First-principles data

GGA-PBEsol run on AgSO4(100) (I-4, #82), thickness t = 8.8 Å finished: specific surface energy = 0.13 J m-2